Computed values

With r2SCAN, we obtain for Cr segregated at the Σ5 (310)[001] symmetric tilt grain boundary in bcc Mo (substituting for Mo 1.2 Å from the boundary plane, one solute atom per 0.78 nm²) (remark: this method missed its lab check) an E_seg vs. substitutional solute in bulk Mo (E_seg < 0: segregation favored) of -0.21 eV.